First-principles data

With hybrid DFT (HSE06), we obtain for a pair made of boron at a substitutional site and selenium at a substitutional site in Si (silicon) (charge 0, spin 1/2, about Cs symmetry, nucleus: Si with 4 Si at 2.36 to 2.37 Å, 5.87 Å from the atom with the most spin, mean of 2 alike) (remark: probably depends on the cell's size; the isotropic part lacks core polarization) a ²⁹Si a_iso of -15.6 MHz and an anisotropic ²⁹Si hyperfine constant b (A∥ = a + 2b) of -0.41 MHz.